With r²SCAN-D4//PBE0-D3(BJ), we obtain for the gas-phase reaction WOI3 → WOI2 + I (remark: not checked against measurements) a reaction enthalpy at 298 K of 250.1 kJ/mol.
Calculations on the gas-phase reaction Si(CH3)3(OH) → Si(CH2)(CH3)2(OH) + H with r²SCAN+rVV10//PBE0-D3(BJ) (remark: not checked against measurements) yield a reaction enthalpy at 298 K of 404.3 kJ/mol.
Calculations on the vapor-phase oxidative addition (OA) step Ru(CH₂CHCHCH₂)(CO)₂ + H₂ → RuH₂(CH₂CHCHCH₂)(CO)₂ with PBE0-D3(BJ)//ωB97X-D3(BJ) (remark: the same calculation in ωB97M-V missed its lab check on transition metals' reaction enthalpies; a species has a lower, rearranged form) yield a reaction enthalpy at 298 K of -30.4 kJ/mol.
Calculations on the gas-phase reaction TaI5 + NH3 → TaI4(NH2) + HI with r²SCAN-D4//PBE0-D3(BJ) (remark: not checked against measurements) yield a reaction enthalpy at 298 K of 13.5 kJ/mol.
With r²SCAN-D4//PBE0-D3(BJ), we obtain for the gas-phase reaction Sn(NEt2)4 + H2S → Sn(NEt2)3(SH) + HNEt2 (remark: not checked against measurements) a reaction enthalpy at 298 K of -70.3 kJ/mol.
With PBE0-D3(BJ), we obtain for the gas-phase reaction B(NHtBu)3 → B(NH2)(NHtBu)2 + Me2C=CH2 (remark: not checked against measurements) a reaction enthalpy at 298 K of 62.5 kJ/mol and a reaction entropy at 298 K and 1 bar of 209 J/(mol K).
Calculations on the vapor-phase oxidative addition (OA) step Rh(CH₂CHCH₂)(CO)₂ + HI → RhH(CH₂CHCH₂)I(CO)₂ with PW6B95-D3(BJ)//ωB97X-D3(BJ) (remark: the same calculation in ωB97M-V missed its lab check on transition metals' reaction enthalpies; the path may end in a higher isomer of the product) yield a reaction enthalpy at 298 K of -53.4 kJ/mol.
With r²SCAN+rVV10//PBE0-D3(BJ), we obtain for the gas-phase reaction Al(N(CH3)2)I2 → AlI2 + N(CH3)2 (remark: not checked against measurements) a reaction enthalpy at 298 K of 344.7 kJ/mol.
Calculations on the gas-phase reaction Al(N(CH3)2)2(dmap) → AlH(N(CH3)2)(dmap) + CH3NCH2 (dmap: 1-dimethylamino-2-propoxide) with r²SCAN-D4//PBE0-D3(BJ) (remark: not checked against measurements) yield a reaction enthalpy at 298 K of 166.0 kJ/mol.
Calculations on the gas-phase ligand exchange Ru(C2H5)Cp(CO)2 + Si2H6 → RuHCp(CO)2 + CH3CH2SiH2SiH3 with r²SCAN-D4//ωB97X-D3(BJ) (remark: not checked against measurements) yield a reaction enthalpy at 298 K of -59.1 kJ/mol.
With ωB97M(2)//PBE0-D3(BJ), we obtain for the gas-phase reaction In(dmap) + H2O → In(OH) + Hdmap (dmap: 1-dimethylamino-2-propoxo) (remark: not checked against measurements) a reaction enthalpy at 298 K of 37.4 kJ/mol.
With ωB97M(2)//PBE0-D3(BJ), we obtain for the gas-phase reaction AsEt3 + H2O → AsEt2(OH) + C2H6 (remark: not checked against measurements) a reaction enthalpy at 298 K of -24.9 kJ/mol.
Calculations on the gas-phase reaction Ge(OtBu)4 + NH3 → Ge(NH2)(OtBu)3 + tBuOH with ωB97M(2)//PBE0-D3(BJ) (remark: not checked against measurements) yield a reaction enthalpy at 298 K of 36.2 kJ/mol.
Calculations on the gas-phase reaction Se(OMe)2 → SeH(OMe) + HCHO with CCSD(T)//PBE0-D3(BJ) (remark: not checked against measurements) yield a reaction enthalpy at 298 K of 35.2 kJ/mol.
Calculations on the gas-phase abstraction Ru(CH2CHCHCH2)(PhEt) + Cl → Ru(cyclo[C(CHCH3)CHCHCHCHCH])(CH2CHCHCH2) + HCl (PhEt: ethylbenzene) with r²SCAN-D4//ωB97X-D3(BJ) (remark: the same calculation in ωB97M-V missed its lab check on transition metals' reaction enthalpies) yield a reaction enthalpy at 298 K of -78.7 kJ/mol.
Calculations on the gas-phase reaction Te(tBu)2 + H2O → Te(tBu)(OH) + isobutane with PBE0-D3(BJ) (remark: not checked against measurements) yield a reaction enthalpy at 298 K of 17.9 kJ/mol and a reaction entropy at 298 K and 1 bar of 35 J/(mol K).